First-principles data

According to rev-vdW-DF2, the reaction Mo(N(CH3)2)4* → Mo(CH3NCH2)(N(CH3)2)3* + H* on Mo(110) precovered with 9.1 NH per nm² (1.75 nm² cell) (remark: this method missed its lab check on clean surfaces' barriers; the layer rearranges into a higher form than its reference, and a lower one may exist) has an activation barrier from the adsorbed reactant of 0.45 eV, an energy of the transition state relative to the gas-phase reactant of -0.81 eV and an energy of the transition state less that on the clean surface, both relative to the gas of 2.80 eV.